Simulation summary

Formula, Symmetry, System, experimental value, Method, Remark, Result
trigonal magnesium bromide (MgBr2), #164, -, "density 3.72 g/cm³ (given as specific gravity), a = 3.841 Å (CdI2 type)", rev-vdW-DF2, -, density 3.832 g/cm³; mean distance to the nearest neighbour 2.680 Å; lattice constant a 3.838 Å; lattice constant c 6.254 Å; mean distance from the Mg site to its 6 nearest neighbours 2.680 Å
cubic Pb2CaMoO6, #225, -, -, DFT (r2SCAN), doubtful, hole mass (harmonic mean over directions) 1.919 m_e
In2GaSb2Bi, Imm2, -1.5% uniaxial strain along [001], -, PET-OMat-S (machine-learned potential), -, volume 35 Å³/atom
trigonal ordered Cd0.75Zn0.25S, #156, "(0001) biaxial strain, ε = +1.2%", -, PET-OMAD-S (machine-learned potential), -, volume 24 Å³/atom
hexagonal ScGaO3, #194, "(11-20) biaxial strain, ε = -1.2%", -, hybrid DFT (HSE06), -, calculated band gap 4.8 eV
monoclinic cuprous chromite (CuCrO2), #12, +1.6% uniaxial deformation along [001], -, PET-OMat-S (machine-learned potential), doubtful, "energy relative to the unstrained cell 1.277 meV/atom; uniaxial stress, positive in tension 2.779 GPa"
tetragonal La2FeScO6, #123, under 10 GPa, -, DFT (PBEsol), -, density of states within about 0.2 eV of the Fermi level 0.359 states/eV per atom; spin polarisation near the Fermi level -78.29 %
Cd3B2Si3C2, P-6m2, -, -, DFT (PBE), doubtful, lattice constant c 13.82 Å
cubic TiGeO4, #216, under 4.5 GPa, -, MACE-MPA-0+D3(BJ) (machine-learned potential), -, lowest optical phonon at the zone centre (negative if imaginary) -143.4 cm⁻¹
cubic gadolinium hexaboride (GdB6), #221, lattice fixed to that of LaB6, -, DFT (PBE), -, mean distance to the nearest neighbour 1.857 Å; mean distance from the Gd site to its 24 nearest neighbours 3.052 Å
monoclinic Na4NiO3, #9, -, -, PBE+U, -, net magnetic moment 0.2 μB/atom
monoclinic HfTiGeSi3, #5, "(010) biaxial strain, ε = -0.8%", -, DFT (PBE), -, lattice constant a 4.957 Å; lattice constant b 8.585 Å; lattice constant c 5.019 Å; density 6.842 g/cm³; mean distance to the nearest neighbour 2.597 Å; shortest distance from Ge to its first shell of neighbours 2.591 Å
trigonal PbGe5C2, #156, -, -, r²SCAN+rVV10, -, density 6.111 g/cm³; mean distance to the nearest neighbour 2.205 Å; lattice constant a 3.840 Å; lattice constant c 12.65 Å; mean distance from the Pb site to its 4 nearest neighbours 2.688 Å
cubic zirconium ditelluride (ZrTe2), #205, -, -, rVV10, -, elastic Debye temperature 202.4 K
cubic Pb2HfTiO6, #225, -, -, DFT (PBEsol), -, density 9.446 g/cm³; mean distance to the nearest neighbour 2.141 Å; lattice constant a 8.031 Å; mean distance from the Hf site to its 6 nearest neighbours 2.063 Å
monoclinic NbS2Cl2, #12, -3.6% uniaxial deformation along [001], "unstrained NbS2Cl2 (C2/m): band gap 1.89 eV (single crystal, 298 K, indirect, optical absorption)", GW (G0W0@PBEsol), -, calculated band gap 2.3 eV
cubic CrMn2Si, #225, -, -, DFT-LDA, -, volume 10 Å³/atom
trigonal ordered Si0.25Ge0.75, #156, "(0001) biaxial strain, ε = -1.5%", -, DFT-LDA, -, strain normal to the (0001) plane 0.528 %
rhombohedral ordered Ga0.5Al0.5Sb, #160, -, "Ga0.5Al0.5Sb (alloy, F-43m): Knoop hardness 335 kgf/mm² (polycrystal)", r²SCAN+D4, -, elastic constant C33 113.6 GPa; elastic constant C44 29.93 GPa; Poisson's ratio (Hill average) 0.250; Vickers hardness (empirical estimate) 5.102 GPa; longitudinal speed of sound in a polycrystal 4.548 km/s; transverse speed of sound in a polycrystal 2.626 km/s
CrMoB8, C2/m, +2% biaxial strain in the (010) plane, -, DFT (PBEsol), -, lattice constant a 7.573 Å; lattice constant b 2.865 Å; lattice constant c 7.548 Å; density 4.807 g/cm³; mean distance to the nearest neighbour 1.859 Å; shortest distance from Mo to its first shell of neighbours 2.205 Å
monoclinic Mg3Zn5SSe7, #6, "(010) biaxial strain, ε = +3%", -, DFT (PBE), -, lattice constant a 8.450 Å; lattice constant b 4.014 Å; lattice constant c 12.66 Å; density 4.039 g/cm³; mean distance to the nearest neighbour 2.504 Å; shortest distance from Se to its first shell of neighbours 2.502 Å
trigonal In2AlAs3, #156, -, -, DFT (PBEsol), -, formation energy -0.3 eV/atom
tetragonal ordered Ge0.5Si2.5N4, #82, "(110) biaxial strain, ε = +2%", -, DFT (PBEsol), doubtful, hole mass (harmonic mean over directions) 1.310 m_e
monoclinic vanadium pentoxide (V2O5), #8, lattice fixed to that of Ta2O5, -, WC, doubtful, mean electron effective mass 3.64 m_e
orthorhombic In2CO, #74, -, -, MACE-MPA-0 (machine-learned potential), -, bulk modulus 130 GPa
tetragonal PZT 50/50 (Pb2ZrTiO6), #123, -, -, DFT (PBE), -, hole mass (harmonic mean over directions) 0.458 m_e
orthorhombic SrV2Nb2O9, #41, -, -, DFT (r2SCAN), -, largest spin moment on one atom 1.790 μB
Sn2S2SeTe, P3m1, -, -, DFT-LDA, without LO-TO splitting, highest zone-center phonon frequency 313 cm-1
cubic ordered Mg0.75Zn0.25Se, #221, -, -, DFT (PBEsol), -, bulk modulus 69 GPa
trigonal Ga3PAs2, #156, -, -, PBE+D3(BJ), -, bulk modulus 75 GPa
tetragonal AlSi2TaO8, #119, -, -, DFT (PBE), -, density 5.401 g/cm³; mean distance to the nearest neighbour 1.703 Å; lattice constant a 6.329 Å; lattice constant c 6.019 Å; mean distance from the Al site to its 8 nearest neighbours 2.129 Å
hexagonal Mg4Co3Ni5, #194, -, -, DFT (PBE), -, lattice constant a 4.779 Å; lattice constant c 15.95 Å